Calculated properties

adsorbed NH<sub>2</sub> on Mo(321) with preadsorbed Br at 7.2 atoms/nm², in-plane cell area 1.11 nm²; r2SCAN+rVV10//rev-vdW-DF2 (remark: the same calculation in rev-vdW-DF2 missed its lab check on clean surfaces); formation energy (reference species: NH<sub>3</sub>(g), H<sub>2</sub>(g)) -1.31 eV; change in adsorption energy relative to the clean surface (positive = weaker binding) 0.56 eV
atomic H on IrSi(011), Si termination, axis convention b < a < c, precovered by 8.9 I per nm², in-plane cell area 1.57 nm²; r2SCAN+rVV10//rev-vdW-DF2 (remark: the same calculation in rev-vdW-DF2 missed its lab check on clean surfaces); formation energy relative to H<sub>2</sub>(g) -0.60 eV; change in adsorption energy relative to the clean surface (positive = weaker binding) -0.07 eV